DFT results

a-HfO₂ with F coverage of 6.7 nm⁻², F atom (bonded to 2 Hf of the surface) of reacted ClF3 (split into ClF2 (on Hf) and F (on Hf)), coverage 0.84 per nm² by HSE06 ΔSCF on r2SCAN+rVV10 geometries (remark: not checked against measurements; one small patch, and a learned potential made the glass; the surface is metastable, as it has a lower form; other products may be lower) → core-level F 1s binding-energy shift (relative to F bonded to Cl in gaseous ClF3, a mean over 3 such atoms) -3.20 eV